First-principles data

Within vdW-DF2, the ZrCl₄ + bare TiN(111) (Ti-terminated) system (coverage 1.08 per nm², intact) (remark: partly dissociated, with a bond stretched by over 18%; at best metastable, as a reacted form is lower in r2SCAN+rVV10) is found to have a shortest bond from adsorbate Zr to surface Ti of 2.63 Å.